Computed values

According to ωB97X-D3(BJ), the transition state for the insertion reaction SiH(CH<sub>3</sub>)<sub>3</sub> + SiF<sub>2</sub> → CH<sub>3</sub>Si(CH<sub>3</sub>)<sub>2</sub>SiHF<sub>2</sub> in the gas phase (singlet path) has an absolute frequency of the imaginary mode of 434 cm^-1 and a Hirshfeld group charge Q of the atoms originating from the first reactant of 0.13 e.

According to ωB97X-D3(BJ), the transition state of the gas-phase oxygen transfer Ir(Me-amd)(CO) + N2O → IrO(Me-amd)(CO) + N2 (singlet path; Me-amd: N,N'-dimethylacetamidinate) has an absolute frequency of the imaginary mode of 364 cm^-1, a d(Ir–N) of the shorter extra bond linking the two reactants of 1.95 Å, an Ir–N Mayer bond order (shorter extra bond linking the reactants) of 0.68, a r(Ir-N) for the longer additional inter-reactant bond of 3.02 Å, a bond order (Mayer) of the longer extra iridium–nitrogen bond joining the two reactants of 0.13 and a Hirshfeld group charge Q of the atoms originating from the first reactant of 0.38 e.

According to B3LYP-D4/C-PCM, the third transition state in the aqueous cleavage of the In-O bond of In(OH)2(H2O)-OSn(OH)3 (a cluster model of an oxide of In, Ga, Zn or Sn, such as IGZO or ITO) by HF2⁻ (3 further explicit waters, etchant at 1 mol/L, a path on which the metal first binds the new group; at this point: In-O breaks) has an imaginary-mode frequency ν<sub>i</sub> (magnitude) of 72 cm^-1.

According to ωB97X-D3(BJ), the activated complex through which Pt(CH<sub>2</sub>CHCH<sub>2</sub>)<sub>2</sub> and SiCl(CH<sub>3</sub>)<sub>3</sub> exchange ligands in the gas phase to form Pt(CH<sub>2</sub>CHCH<sub>2</sub>)Cl and Si(CH<sub>2</sub>CHCH<sub>2</sub>)(CH<sub>3</sub>)<sub>3</sub> (singlet path, step 1 of 2) has an absolute frequency of the imaginary mode of 84 cm^-1, a platinum–silicon interatomic distance for the additional bond joining the reactants of 2.63 Å, a Mayer bond order of the additional Pt–Si bond between the two reactants of 0.37 and a Hirshfeld group charge Q of the atoms originating from the first reactant of 0.02 e.

According to B3LYP-D4/C-PCM, the transition state in the aqueous cleavage of the W-O bond of WO2(OH)-OWO2OH (a cluster model of WO3) by OH⁻ (3 further explicit waters, etchant at 1 mol/L, hydrolysis; at this point: W-O breaks) (remark: the vibrations don't confirm a saddle) has an imaginary-mode frequency ν<sub>i</sub> (magnitude) of 30 cm^-1.

At the ωB97X-D3(BJ) level, the transition state of the gas-phase ligand exchange Cu(P(CH3)3)(acac) + SiH3N(CH3)2 → Cu(N(CH3)2)(P(CH3)3) + SiH3OC(CH3)(CHC(CH3)(O)) (singlet path; acac: acetylacetonate) shows an absolute frequency of the imaginary mode of 59 cm^-1, a copper–silicon interatomic distance for the additional bond joining the reactants of 2.51 Å, a Mayer bond order of the additional Cu–Si bond between the two reactants of 0.26, a copper–hydrogen interatomic distance for the additional bond joining the reactants of 1.66 Å, a Mayer bond order of the additional Cu–H bond between the two reactants of 0.37 and a Hirshfeld group charge Q of the atoms originating from the first reactant of 0.27 e.

At the ωB97X-D3(BJ) level, the transition state of the gas-phase silylation Hf(N(CH3)2)3Cp + SiH4 → Hf(N(CH3)2)3(SiH3) + CpH (singlet path) shows an absolute frequency of the imaginary mode of 325 cm^-1, a hafnium–hydrogen interatomic distance for the additional bond joining the reactants of 2.24 Å, a Mayer bond order of the additional Hf–H bond between the two reactants of 0.15 and a Hirshfeld group charge Q of the atoms originating from the first reactant of 0.25 e.

According to ωB97X-D3(BJ), the activated complex through which SiF<sub>4</sub> and SiH<sub>2</sub>Cl<sub>2</sub> exchange ligands in the gas phase to form SiHF<sub>3</sub> and SiHCl<sub>2</sub>F (singlet path) has an absolute frequency of the imaginary mode of 190 cm^-1, a length of the additional Si–Si bond between the two reactants of 2.74 Å, a bond order from Mayer analysis of the extra Si···Si contact between the two reacting species of 0.22 and a Hirshfeld group charge Q of the atoms originating from the first reactant of -0.10 e.

At the B3LYP-D4/C-PCM level, the second activated complex formed when an aqueous HF<sub>2</sub>⁻ ion cleaves the gallium–nitrogen bond of the GaN model compound Ga(OH)<sub>2</sub>(H<sub>2</sub>O)-NHGa(OH)<sub>2</sub>(H<sub>2</sub>O) (3 further explicit waters, etchant at 1 mol/L, a path on which the metal first binds the new group; at this point: Ga-F forms and 2 H transfers) shows an imaginary-mode frequency ν<sub>i</sub> (magnitude) of 55 cm^-1 and a gallium–fluorine separation along the forming bond of 2.976 Å.

According to ωB97X-D3(BJ), the activated complex through which WH(O)F<sub>3</sub> and BH<sub>3</sub> exchange ligands in the gas phase to form WH<sub>2</sub>(O)F<sub>2</sub> and BH<sub>2</sub>F (singlet path, step 2 of 2) has an absolute frequency of the imaginary mode of 81 cm^-1 and a Hirshfeld group charge Q of the atoms originating from the first reactant of -0.10 e.

At the ωB97X-D3(BJ) level, the transition state of the gas-phase abstraction Ni(EtCp)2 + F → Ni(cyclo[C(CHCH3)CHCHCHCH])(EtCp) + HF (doublet path) shows an absolute frequency of the imaginary mode of 387 cm^-1, a Hirshfeld group charge Q of the atoms originating from the first reactant of 0.46 e and a fragment spin population of reactant 1 of 1.03.

According to ωB97X-D3(BJ), the activated complex through which MoBr<sub>4</sub> and SiCl<sub>4</sub> exchange ligands in the gas phase to form MoBr<sub>3</sub>Cl and SiBrCl<sub>3</sub> (triplet path) has an absolute frequency of the imaginary mode of 33 cm^-1, a Hirshfeld group charge Q of the atoms originating from the first reactant of 0.00 e and a fragment spin population of reactant 1 of 1.96.